Calculated properties

At the DD-RSH-CAM level, N vacancy in Mg2ZnN2 in I4/mmm (remark: further charges may be stable) shows a (2+/3+) level relative to the valence band maximum of 0.13 eV, a (2+/3+) level's depth below the conduction band minimum of 1.65 eV, a (1+/2+) level relative to the valence band maximum of 0.66 eV, a (1+/2+) level's depth below the conduction band minimum of 1.12 eV, a (0/1+) level relative to the valence band maximum of 1.75 eV and a (0/1+) level's depth below the conduction band minimum of 0.04 eV.